Computed values

Task: estimate the DFT (r2SCAN) result for RbNaCeF6 (P-31c).
Answer: ⟨V_Bader⟩(Rb) 28.0 Å³, ⟨V_Bader⟩(Na) 8.3 Å³, ⟨V_Bader⟩(Ce) 16.0 Å³ and ⟨V_Bader⟩(F) 19.0 Å³